Calculated properties

DFT (r2SCAN) predicts that BaYPd10 (space group Pmmm, no. 47) has a Ba 5d projected DOS at the Fermi level (states/eV per Ba atom) of 0.19, an Y 4d projected DOS at the Fermi level (states/eV per Y atom) of 0.23 and a Pd 4d projected DOS at the Fermi level (states/eV per Pd atom) of 0.96.
DFT (r2SCAN) gives Na3Mg2NpSe6 (space group C2/m) a conduction-band effective mass of 3.60 m₀.
r²SCAN+rVV10 gives Tl3BiPu2Se6 (space group C2/m, no. 12) an effective mass of holes at 14° to the bc-plane normal of 3.6 m₀, a mh* along b of 9.6 m₀ and a hole band mass in a direction inclined at 14° to [001] of 10 m₀.
r²SCAN+rVV10 gives AgGaSnSe4 (space group I-4, no. 82) a silver 4d occupation number per atom of 9.8, a silver 4d band centre (filled states only, valence band top at zero) of -2.96 eV, a gallium 4s occupation number per atom of 1.0, a gallium 4s band centre (filled states only, valence band top at zero) of -7.24 eV, a gallium 4p occupation number per atom of 1.8 and a tin 5s occupation number per atom of 1.3.